Computed values

GGA-PBEsol run on Si diffusion along the Σ13 (510)[001] symmetric tilt grain boundary in fcc Al (remark: the same calculation in r2SCAN missed its lab check; may depend on the cell's width) finished: migration barrier of the Si interstitial or interstitialcy (along [001]) = 0.17 eV